formula; symmetry; method; result
monoclinic Ca4O3F2; No. 12; DFT (r2SCAN); "elastic constant (C11) 147 GPa; elastic constant (C12) 45.2 GPa; elastic constant (C13) 56.6 GPa; elastic constant (C22) 184 GPa; elastic constant (C23) 41.8 GPa; elastic constant (C33) 148 GPa"
RbZn3F9; P6/mmm; DFT (r2SCAN); "colour CIELAB (L*) 63; colour CIELAB (a*) -14; colour CIELAB (b*) 6; colour CIELAB (C*) 16"